Simulation summary

Ba2ScMoO6 (space group P42/mnm) / r2SCAN+U / electrons per atom (filled shells, O 2p): 5.0 / band centre from the valence band top (filled shells, O 2p): -3.46 eV
Rb3Sc3TiSe8 (space group R-3m) / r2SCAN+rVV10 / hole mass (in the ab plane): 0.36 m_e / hole mass (along c): 10 m_e
CaZn2 (space group Fd-3m) / r2SCAN / reflectance (450 nm): 77 % / reflectance (550 nm): 68 % / reflectance (633 nm): 83 % / reflectance (650 nm): 83 %
Ba2Pt2Zn (space group Immm) / r2SCAN / volume: 26.0 Å³/atom
TlAlOS (space group Pca21) / r2SCAN+rVV10 / nearest neighbours (Al–O): 1.81 Å / nearest neighbours (Al–S): 2.16 Å / nearest neighbours (Tl–S): 2.88 Å
TiPtP (space group P-62m) / r2SCAN / interband ε2 (3 eV): 14 / interband ε2 (5 eV): 10
HfTi4In (space group Cmmm) / r2SCAN / Curie Weiss temperature: -338 K
HfCo4As2 (space group P42/mnm) / r2SCAN / energy of formation: -0.34 eV/atom
ordered Cd0.25Zn0.75Te (space group P-43m) / r2SCAN shifted to the HSE06 gap with spin–orbit coupling / direct absorption at 589 nm: 2.4 per μm / efficiency of an ideal solar cell 0.5 μm thick by direct absorption: 24.4 %
Na4Pa3TaN8 (space group R-3m) / r2SCAN with spin–orbit coupling / valence spin splitting: 0.00 meV / valence spin splitting coefficient α: 0.00 eV Å / conduction spin splitting: 0.00 meV / conduction spin splitting coefficient α: 0.00 eV Å
SrScCu2 (space group P4/mmm) / r2SCAN / width of hyperbolic range: 0.00 eV / mean interband ε2 from 800 to 2500 nm: 24
V6Mn5Ni (space group Immm) / r2SCAN / mean Bader charge (V): 0.67 e / mean Bader charge (Mn): -0.60 e / mean Bader charge (Ni): -1.03 e
C20H34N2NiO10 (space group P-1) / r2SCAN+rVV10 / distance to the next valence band of its spin: 0.69 eV / distance to the valence top of the other spin: 0.54 eV
YCuAsO (space group P4/nmm) / r2SCAN / energy of formation: -1.90 eV/atom
Sr2CaAlO4F (space group Fmmm) / r2SCAN / bulk modulus: 106 GPa
FeRu6Al5 (space group Immm) / r2SCAN / volume: 13.2 Å³/atom